DFT results

DFT-r2SCAN run on amorphous InGaZnO4, O atom (bonded to 2 Ga and 1 Zn; 3.63 Å from the defect) at an O vacancy holding one H (charge +1; as H on metal; the missing O was bonded to 1 In and 2 Zn; nearest metals Zn at 2.0 Å, In at 2.1 Å, Zn at 2.3 Å, Ga at 2.8 Å and Ga at 3.0 Å) (remark: not checked against measurements; a learned potential made the glass; without the cell's charged background, about 0.2 eV higher per unit of positive charge; with the core hole its sign may differ) finished: O 1s binding energy shift in the initial-state approximation, relative to the O mean in the pristine film = 0.22 eV, initial-state ΔBE(O 1s) vs. the same atom without the defect = 0.10 eV